DFT results

Cu(111) slab, initially bare, with H surface coverage of 6.1 atoms per square nanometre, periodic surface cell, 0.66 nm² in area
functional: r2SCAN+rVV10
remark: from a provisional projection
mean hydrogen–copper ICOHP for added hydrogen bound to 3 copper atoms in a face-centered cubic hollow site: -1.32 eV
average H-Cu bond order (ICOBI) for added H at an fcc hollow site bonded to 3 Cu: 0.17